When hafnium-site niobium (Nb_Hf) in monoclinic HfO2 (charge 0, spin 1/2, about C1 symmetry, nucleus: Hf with 7 O at 2.05 to 2.24 Å, 3.4 Å from the atom with the most spin) is calculated with hybrid DFT (HSE06) (remark: hardly checked against measurements for such a metal; the isotropic part lacks core polarization), the ¹⁷⁷Hf principal hyperfine coupling constant (smallest in magnitude) is 5.44 MHz, the ¹⁷⁷Hf A-tensor eigenvalue of intermediate magnitude is 6.16 MHz and the largest-magnitude principal value of the ¹⁷⁷Hf hyperfine tensor is 7.32 MHz.